Computed values

crystal; case; functional; remark; result
trimethylsilylated α-cristobalite SiO₂(101) with 2.4 OSiMe3 and 2.4 OH per nm²; etch step (*O)Si(CH3)3 + SF4(g) → (*O)SiF(CH3)2 + CH3(SF3)(g) (SF4 replacing CH3), 1.63 nm² cell; rev-vdW-DF2//r2SCAN+rVV10; "not checked against measurements; a better way to the gas may need less"; desorption energy of the volatile product 0.51 eV
second intermediate in the aqueous cleavage of the Sn-O bond of Sn(OH)3-OSi(OH)3 (a cluster model of a silicate of Sn) by H3PO4; "3 further explicit waters, etchant at 1 mol/L, a path on which the metal first binds the new group; at this point: with the bond whole and a new group other than water on the metal"; ωB97M-V/SMD//B3LYP-D4; -; "Wiberg bond index of the Sn–O bond to the leaving group 0.30; IAO net charge q(Sn) of the central atom 1.97 e; IAO charge on the leaving O -0.88 e"
amorphous silicon nitride with 20 at.% incorporated H (SiN:H, simulated as Si₄₄N₆₂H₂₆); reaction Si-N + HF → Si-F + H-N of one molecule with one Si-N bond, at one 1.76 Å bond picked as typical, with the attacked Si bonded to 4 N, and the leaving N to 3 Si at angles of 120° and 122° to the bond; r2SCAN on r2SCAN+rVV10 geometries; "the same calculation in r2SCAN+rVV10 missed its lab check on reaction energies; the glass is a bond-switching model; other bonds change too; the attacked bond doesn't fully break"; energy of the product minus that of the free molecule plus the empty glass 0.67 eV
vacuum-separated Hf₀.₅Zr₀.₅O₂ (101) slab containing 8 cation planes and constructed from the non-centrosymmetric orthorhombic structure (space group Pca2_1); polar axis c, Hf and Zr in alternate planes, with 2 H2O taken up on each face and 1 × (H⁺ taken off on the positive face and H⁺ added on the negative face) per 37 Å² cell; r2SCAN+rVV10; not checked against measurements; "ECoN in cation layer 1 (numbered from the positive face of the polarization) 5.3; ECoN in cation layer 2 (numbered from the positive face of the polarization) 6.6; ECoN in cation layer 3 (numbered from the positive face of the polarization) 6.8; ECoN in cation layer 4 (numbered from the positive face of the polarization) 6.8; ECoN in cation layer 5 (numbered from the positive face of the polarization) 6.8; ECoN in cation layer 6 (numbered from the positive face of the polarization) 6.8"
gaseous MoCl5(SMe2); -; PBE0-D3(BJ); -; "permanent dipole moment 5.44 D; HOMO energy level -7.29 eV; calculated HOMO–LUMO gap 2.48 eV; vibrational zero-point energy 222.3 kJ mol⁻¹; S°(298 K) 520 J/(mol K); strongest IR band position (harmonic) 396 cm-1"
GaAs(110) with one OH adsorbed at each top-layer Ga site and one H at each top-layer As site; "Mo atom (in ClMoO2; bonded to 2 O and Cl, and to O of the surface) of the adsorbed product of the step O-H* + MoO2Cl2 → O-MoO2Cl* + HCl, coverage 0.74 per nm²"; r2SCAN on r2SCAN+rVV10 geometries; "the surface is metastable, as it has a lower form; the product may have lower forms; less sure, as electrons probably drifted into a level that the hole pulls down"; "QTAIM charge of Mo in the presence of the core hole, including the hole's charge 2.22 e; gain in QTAIM electron population of the adsorbate due to the core hole (exaggerates the charge transfer) 0.63"
the gas-phase dissociative electron attachment e⁻ + CF3C≡CH → CF3CC + H⁻; parent molecule: 3,3,3-trifluoropropyne; ωB97M-V//ωB97X-D3(BJ); not checked against measurements; thermochemical threshold at 0 K 5.13 eV
the gas-phase insertion SiF4 + SiCl2 → SiCl2FSiF3; -; transition-state theory with Eckart tunneling on ωB97M-V//ωB97X-D3(BJ); "this method missed its lab check on rates; may be far slower at low pressure"; "base-10 logarithm of the limiting high-pressure rate constant k∞ in cm³ molecule⁻¹ s⁻¹ at 100 °C -25.0; base-10 logarithm of the limiting high-pressure rate constant k∞ in cm³ molecule⁻¹ s⁻¹ at 200 °C -22.7; base-10 logarithm of the limiting high-pressure rate constant k∞ in cm³ molecule⁻¹ s⁻¹ at 300 °C -21.1; base-10 logarithm of the limiting high-pressure rate constant k∞ in cm³ molecule⁻¹ s⁻¹ at 400 °C -20.0"
cymene adsorbed on Ru(10-11); cymene: p-cymene; rev-vdW-DF2; -; "ΔE_ZPE upon adsorption -0.09 eV; net Bader charge of the adsorbate -0.34 e; work function shift on adsorption at 1 adsorbate per 1.59 nm² -0.92 eV; largest harmonic frequency of the adsorbed species 3052 cm-1"
gas-phase reaction Cu(OMe) → Cu + OMe; -; a collision-limit estimate on PBE0-D3(BJ); not checked against measurements; "log10 of an upper bound on the high-pressure rate constant in s⁻¹ at 200 °C -8.4; log10 of an upper bound on the high-pressure rate constant in s⁻¹ at 300 °C -4.2; log10 of an upper bound on the high-pressure rate constant in s⁻¹ at 400 °C -1.2"
an NbOI2-type monolayer of NbOBr2; at +1% biaxial strain, relaxed from a polar start; r2SCAN+rVV10; not checked against measurements; "valence band maximum relative to the vacuum above (at X) -5.936 eV; E_CBM(Y) − E_vac (top side) -4.794 eV"
dissociative electron attachment to gas-phase MoOF yielding O⁻ and MoF; -; B2GP-PLYP-D3(BJ)//ωB97X-D3(BJ); not checked against measurements; thermochemical threshold at 0 K 5.29 eV